{"formula": "KFe2S3", "sg": "Cmcm", "xc": "r2SCAN", "bulk modulus B [GPa]": 21}